r2SCAN run on Gd2Hf2O7 (Fd-3m) finished: mean atomic volume = 13 Å^3/atom
the study of adsorption in HSE06+D4 (starting from r2SCAN+rVV10's structures) run on (100)-oriented tetragonal ZnTe surface (P4_2/mnm, tetragonal), slab: large finished: adsorption energy E_ads of CO calculated using HSE06 with the D4 dispersion correction = -0.22 eV
HSE06 run on monoclinic Na2GaIO6 (P2_1/c, monoclinic) finished: theoretical VBM–CBM gap = 2.9 eV
r2SCAN run on (110)-oriented orthorhombic Zn7CrTa16O48 surface (Cmmm, orthorhombic) finished: surface energy σ = 1.1 J m-2